Computed values

compound; symmetry; system; theory; remark; E_strain [meV/atom]; mean in-plane stress σ∥ (positive = tensile) [GPa]
orthorhombic Ta4Au intermetallic; Fmmm; -2% equibiaxial strain in (010); EAM (force field); doubtful: it relaxed to a cell whose proportions differ from the given one's by over 8%; 12.38; -5.634